monoclinic zirconium(IV) oxide, substitutional platinum on the zirconium site, charge +2, spin 1, about C1 symmetry, nucleus: Zr with 7 O at 2.05 to 2.28 Å, 3.72 Å from the atom with the most spin by DD-PBE0 on HSE06 geometries (remark: not checked against measurements; a lower, rearranged state exists) => quadrupole coupling eQVzz/h of ⁹¹Zr -19.1 MHz